harmonic transition-state theory on optB88-vdW//rev-vdW-DF2 predicts that the step with initial state cyclo[C(CH(CH$_{2}$)(CH$_{3}$))CHCC(CH$_{3}$)(O)CHCH]* and final state cyclo[C(CH(CH$_{2}$)$_{2}$)CHCC(CH$_{3}$)(O)CHCH]* + H* on Ru (10$\bar{1}$5) (remark: the same calculation in rev-vdW-DF2 missed its lab check on barriers) has a log10 of the forward rate constant in s⁻¹ (200 °C) of 4.3, a log10 of the forward rate constant in s⁻¹ (300 °C) of 5.8, a log10 of the forward rate constant in s⁻¹ (400 °C) of 6.8 and a log10 of the backward rate constant in s⁻¹ (300 °C, per site at unit coverages) of 6.0.

harmonic transition-state theory on rev-vdW-DF2 gives acac loss from adsorbed MoO(acac), giving MoO* + acac*, on Mo(111) (acac: acetylacetonate) (remark: this method missed its lab check on barriers; only an estimate, as no saddle converged) a log10 of the forward rate constant in s⁻¹ (200 °C) of 2.2, a log10 of the forward rate constant in s⁻¹ (300 °C) of 4.2, a log10 of the forward rate constant in s⁻¹ (400 °C) of 5.6 and a log10 of the backward rate constant in s⁻¹ (300 °C, per site at unit coverages) of 3.4.

harmonic transition-state theory on r2SCAN+rVV10//rev-vdW-DF2 predicts that BN* → B* + N* on Rh(111) (remark: the same calculation in rev-vdW-DF2 missed its lab check on barriers; the slab's lower magnetic state isn't used) has a log10 of the forward rate constant in s⁻¹ (200 °C) of 0.6, a log10 of the forward rate constant in s⁻¹ (300 °C) of 2.7, a log10 of the forward rate constant in s⁻¹ (400 °C) of 4.2 and a log10 of the backward rate constant in s⁻¹ (300 °C, per site at unit coverages) of -0.1.